* Si(100) 2×1 with both atoms of every dimer bearing one Cl, etch step (*Si)2(*SiCl)Si• + BCl3(g) → (*Si)2(*SiCl)SiCl + BCl2(g) (the dangling bond taking Cl from BCl3), 1.18 nm² supercell: transition-state theory on RPBE//r2SCAN+rVV10 (remark: r2SCAN+rVV10 missed its lab check on barriers; semilocal DFT tends to lower or remove radicals' barriers; the products lie above the transition state) log10 of the rate of crossing the barrier in s⁻¹ (from the gas at 1 Torr, per free site, 25 °C) -20.8, log10 of the rate of crossing the barrier in s⁻¹ (from the gas at 1 Torr, per free site, 250 °C) -10.8, log10 of the rate of crossing the barrier in s⁻¹ (from the gas at 1 Torr, per free site, 600 °C) -5.3
* β-phase Si<sub>3</sub>N<sub>4</sub> (0001) surface functionalized with NH<sub>2</sub> at 6.0 groups/nm² and NH at 6.0 groups/nm², etch step (*N)2(*NH)ZrF + H2O(g) → (*N)2ZrF(OH)···*NH2 (H2O adding across the Zr-N back bond (to *NH); Zr in place of the reacting Si atom; the site also has a dative bond to *NH), cell area 1.50 nm²: transition-state theory on RPBE//r2SCAN+rVV10 (remark: r2SCAN+rVV10 missed its lab check on barriers) log10 of the rate of crossing the barrier in s⁻¹ (from the gas at 1 Torr, per free site, 25 °C) -6.4, log10 of the rate of crossing the barrier in s⁻¹ (from the gas at 1 Torr, per free site, 250 °C) -3.1, log10 of the rate of crossing the barrier in s⁻¹ (from the gas at 1 Torr, per free site, 600 °C) -1.2
* α-cristobalite SiO2(101) with 4.9 single silanols per nm², etch step (*O)2TiF2 + HF(g) → (*O)TiF3 + *OH (HF breaking the Ti-O back bond; once the site has reacted with 1 HF; Ti in place of the reacting Si atom; the site also has a dative bond to *OH), 1.63 nm² cell: transition-state theory on r2SCAN+rVV10 (remark: this method missed its lab check on barriers) log10 of the rate of crossing the barrier in s⁻¹ (from the gas at 1 Torr, per free site, 250 °C) 4.6, log10 of the rate of crossing the barrier in s⁻¹ (from the gas at 1 Torr, per free site, 600 °C) 3.7, log10 of the rate constant of crossing the barrier in s⁻¹ (from the adsorbed state, 25 °C) 5.1, log10 of the rate constant of crossing the barrier in s⁻¹ (from the adsorbed state, 250 °C) 8.3, log10 of the rate constant of crossing the barrier in s⁻¹ (from the adsorbed state, 600 °C) 10.0
* chlorine-covered germanium (001) 2×1 surface, reaction P(SiH3)3(g) + Cl* → P(SiH3)2* + SiH3Cl(g) (exchange with a surface group; the two bonds swap partners) at a surface Ge atom, 2.56 nm² supercell: transition-state theory on rev-vdW-DF2//r2SCAN+rVV10 (remark: not checked against measurements) log10 of the rate of crossing the barrier in s⁻¹ (from the gas at 1 Torr, per free site, 300 °C) -4.8, log10 of the rate of crossing the barrier in s⁻¹ (from the gas at 1 Torr, per free site, 400 °C) -4.2, log10 of the rate of crossing the barrier in s⁻¹ (from the gas at 1 Torr, per free site, 500 °C) -3.8, log10 of the rate constant of crossing the barrier in s⁻¹ (from the adsorbed state, 300 °C) 5.1, log10 of the rate constant of crossing the barrier in s⁻¹ (from the adsorbed state, 400 °C) 6.0, log10 of the rate constant of crossing the barrier in s⁻¹ (from the adsorbed state, 500 °C) 6.6
* clean Ge(001)-(2×1) surface, reaction Si2H6(g) → Si2H5* + H* (dissociative adsorption; Si2H5 goes to the Ge atom and H to the Si atom) at the two atoms of one dimer (bare Ge and bare Si), 2.56 nm² supercell: transition-state theory on RPBE//r2SCAN+rVV10 (remark: r2SCAN+rVV10 missed its lab check on barriers) log10 of the rate of crossing the barrier in s⁻¹ (from the gas at 1 Torr, per free site, 300 °C) -3.2, log10 of the rate of crossing the barrier in s⁻¹ (from the gas at 1 Torr, per free site, 400 °C) -2.5, log10 of the rate of crossing the barrier in s⁻¹ (from the gas at 1 Torr, per free site, 500 °C) -2.0
* 4H-polytype SiC(11-20) otherwise covered by H, reaction H2(g) + Cl* → H* + HCl(g) (exchange with a surface group; the two bonds swap partners) at a surface Si atom, adjacent C-H group, surface supercell of 1.07 nm²: transition-state theory on ωB97M-V//r2SCAN+rVV10 with a CCSD(T) cluster correction (remark: not checked against measurements) log10 of the rate of crossing the barrier in s⁻¹ (from the gas at 1 Torr, per free site, 1100 °C) -5.0, log10 of the rate of crossing the barrier in s⁻¹ (from the gas at 1 Torr, per free site, 1350 °C) -3.5, log10 of the rate of crossing the barrier in s⁻¹ (from the gas at 1 Torr, per free site, 1600 °C) -2.4
* HfF<sub>4</sub> (100), ligand transfer F* + SiHCl(CH3)2 → Cl* + SiHF(CH3)2, which hands Cl to a top Hf atom (originally bonded to 6 F), 1.52 nm² supercell: transition-state theory on RPBE//r2SCAN+rVV10 (remark: r2SCAN+rVV10 missed its lab check on barriers) log10 of the rate of crossing the barrier in s⁻¹ (from the gas at 1 Torr, per free site, 150 °C) -13.0, log10 of the rate of crossing the barrier in s⁻¹ (from the gas at 1 Torr, per free site, 250 °C) -10.5, log10 of the rate of crossing the barrier in s⁻¹ (from the gas at 1 Torr, per free site, 350 °C) -8.8
* hydroxylated HfO<sub>2</sub> (monoclinic) (001), 7.6 bridging OH/nm^2, reaction O-Hf(C5H5)(NMe2)2* + H2O → O-Hf(C5H5)(NMe2)(OH)* + HNMe2 (co-reactant's ligand exchange; following O-H* + HfCp(NMe2)3 → O-Hf(C5H5)(NMe2)2* + HNMe2; the grafted Hf is bonded to two O and one OH of the surface), 1.06 nm² supercell: transition-state theory on ωB97M-V//r2SCAN+rVV10 (remark: r2SCAN+rVV10 missed its lab check on barriers; a higher saddle may lie on the way; the barrier may be largely the molecule's release from another site) log10 of the rate of crossing the barrier in s⁻¹ (from the gas at 1 Torr, per free site, 200 °C) 1.6, log10 of the rate of crossing the barrier in s⁻¹ (from the gas at 1 Torr, per free site, 300 °C) 1.6, log10 of the rate of crossing the barrier in s⁻¹ (from the gas at 1 Torr, per free site, 400 °C) 1.7, log10 of the rate constant of crossing the barrier in s⁻¹ (from the adsorbed state, 100 °C) 0.8, log10 of the rate constant of crossing the barrier in s⁻¹ (from the adsorbed state, 200 °C) 3.3, log10 of the rate constant of crossing the barrier in s⁻¹ (from the adsorbed state, 300 °C) 4.9